Zn2GeSiAs4 in C2 / r2SCAN+rVV10 / energy relative to the most stable decomposition products: 1 meV per atom
K2Zn2AlAs3 in #156 / r2SCAN / energy relative to the most stable decomposition products: -3 meV per atom
KGaSe2 in #140 / r2SCAN+rVV10 / energy relative to the most stable decomposition products: 16 meV per atom
K8Li6Be6GeF30 in #143 / r2SCAN+rVV10 / energy relative to the most stable decomposition products: 30 meV per atom
KCd4As3 in #123 / r2SCAN+rVV10 / energy relative to the most stable decomposition products: 28 meV per atom
LuHfAu4 in #123 / r2SCAN / energy relative to the most stable decomposition products: 9 meV per atom / electronic density of states at the Fermi level N(EF): 0.22 per eV per atom
TlI3 in #12 / r2SCAN+rVV10 / energy relative to the most stable decomposition products: 39 meV per atom
PaPtP in I41md / r2SCAN / energy relative to the most stable decomposition products: 29 meV per atom / electronic density of states at the Fermi level N(EF): 0.48 per eV per atom
BaSnTeS in #99 / r2SCAN+rVV10 / energy relative to the most stable decomposition products: 36 meV per atom
HfGe in #225 / r2SCAN / energy relative to the most stable decomposition products: 5 meV per atom / electronic density of states at the Fermi level N(EF): 0.21 per eV per atom
Sn2SiF8 in #5 / rev-vdW-DF2 / energy relative to the most stable decomposition products: -10 meV per atom
ordered Hg0.25Zn0.75O in #4 / r2SCAN+rVV10 / energy relative to the most stable decomposition products: 51 meV per atom
Li6SiAs in P4/mmm / r2SCAN+rVV10 / energy relative to the most stable decomposition products: 56 meV per atom / electronic density of states at the Fermi level N(EF): 0.19 per eV per atom
WOCl4 in #79 / r2SCAN+D4 / energy relative to the most stable decomposition products: -35 meV per atom
Sr4Ge4SeS7 in #4 / r2SCAN+rVV10 / energy relative to the most stable decomposition products: 37 meV per atom / cohesive energy (E_coh): 4.41 eV/atom
NaAgSc2S4 in #12 / r2SCAN / energy relative to the most stable decomposition products: 14 meV per atom
Nb4CoCu in #124 / r2SCAN / energy relative to the most stable decomposition products: 45 meV per atom / electronic density of states at the Fermi level N(EF): 1.13 per eV per atom
SrZnSnSe4 in #40 / r2SCAN+rVV10 / energy relative to the most stable decomposition products: 12 meV per atom
NaPbBi in #65 / r2SCAN+rVV10 / energy relative to the most stable decomposition products: 19 meV per atom / electronic density of states at the Fermi level N(EF): 0.38 per eV per atom
IrSbS in #31 / r2SCAN / energy relative to the most stable decomposition products: 31 meV per atom
Ba3Sc2O5Te in #123 / r2SCAN / energy relative to the most stable decomposition products: -6 meV per atom
La2CuSb2 in P-4m2 / r2SCAN+rVV10 / energy relative to the most stable decomposition products: 104 meV per atom / electronic density of states at the Fermi level N(EF): 0.35 per eV per atom
RbB3O5 in C2 / r2SCAN / energy relative to the most stable decomposition products: 37 meV per atom
Rh2Ir7C in #160 / r2SCAN / energy relative to the most stable decomposition products: 149 meV per atom / electronic density of states at the Fermi level N(EF): 0.90 per eV per atom